organosilicate glass (SiCOH) in porous form (methyl:Si = 2:3, cell formula Si$_{27}$C$_{18}$O$_{45}$H$_{54}$), reaction Si-O + HBr → Si-Br + H-O of one molecule with one Si-O bond, for one 1.64 Å Si–O bond selected for low transition-state energy, attacked Si coordinated by 3 O and 1 C, leaving O by 2 Si, Si–O–Si angle 128° / r2SCAN+rVV10 (remark: this method missed its lab check on reaction energies; the glass is a bond-switching model) / free energy of reaction (each gas at 1 bar, 25 °C) 0.37 eV / free energy of reaction (each gas at 1 bar, 400 °C) 0.90 eV / free energy of reaction (each gas at 1 bar, 900 °C) 1.55 eV
isolated system of one neutral phosphorus atom and one neutral technetium atom, lowest-lying state found, taken as positive with the positive pole at Tc / scalar-relativistic r2SCAN / dipole moment (0.2 Å apart) -0.07 D / dipole moment (0.25 Å apart) -1.31 D / dipole moment (0.3 Å apart) -2.31 D / dipole moment (0.35 Å apart) -0.52 D / dipole moment (0.4 Å apart) -2.64 D / dipole moment (0.45 Å apart) -2.56 D
Ta impurity at the Σ7 (21$\bar{3}$0)[0001] symmetric tilt grain boundary in hexagonal close-packed Ru, 0.61 nm² per solute atom / RPBE (remark: only its sign in r2SCAN was checked against measurements; the host has moments that may be an artifact) / Rice-Wang change in the work of separation per solute atom (negative if embrittling) (solute left where the cleavage finds it) 0.63 eV
amorphous Al2O3 with 7.2 OH per nm², inhibitor layer of trimethoxy(phenyl)silane (bound by SiPh(OMe)3 + H* → SiC8H11O2* + CH4O), 1.11 nm² cell / optB88-vdW//r2SCAN+rVV10 (remark: r2SCAN+rVV10 missed its lab check on layers' densities and losses; one patch of a glass that a learned potential made; sensitive to the site; the full layer is bonded otherwise than a lone molecule; the slab has a lower form) / reaction energy per added molecule (from 1.8 to 2.7 per nm²) -0.55 eV / reaction energy per added molecule (from 2.7 to 3.6 per nm²) 0.50 eV